Simulation summary

| crystal | case | functional | remark | +3/+1 transition level above the VBM of bixbyite In$_{2}$O$_{3}$ [eV] |
|---|---|---|---|---|
| an O vacancy with added H near the interface of amorphous Al2O3 on bixbyite In2O3(001) | 7.3 Å into the bixbyite In2O3 from interface 1 | HISS | one site in one model; the passivant doesn't stay bonded at the defect; its depth differs with its charge; the same calculation in HSE06 missed its lab check | 2.95 |